First-principles data

Pd8Al21 in I41/a, No. 88 / r2SCAN / NN Pd–Al separation 2.54 Å
TlAgScBr6 in C2, No. 5 / r2SCAN+rVV10 / NN Sc–Br separation 2.58 Å / NN Ag–Br separation 2.62 Å / NN Tl–Br separation 3.16 Å
LiCu2F5 in Cmcm / r2SCAN+U / NN Li–F separation 1.86 Å / NN Cu–F separation 1.88 Å
TlPbNpCl6 in P-31c, No. 163 / r2SCAN+rVV10 / NN Np–Cl separation 2.75 Å / NN Pb–Cl separation 2.89 Å / NN Tl–Cl separation 3.17 Å
HfZr2Pd4Sb4 in Pm, No. 6 / r2SCAN / NN Pd–Sb separation 2.60 Å / NN Zr–Sb separation 2.82 Å / NN Hf–Pd separation 2.94 Å
Ba2SnOF6 in Cc / r2SCAN / NN Sn–O separation 1.95 Å / NN Sn–F separation 2.01 Å / NN Ba–F separation 2.62 Å
PdRhTe3 in Cmc21, No. 36 / r2SCAN / NN Rh–Te separation 2.65 Å / NN Pd–Te separation 2.68 Å
NiIr2 in Pnma, No. 62 / r2SCAN / NN Ni–Ir separation 2.61 Å / d_NN(Ir–Ir) 2.62 Å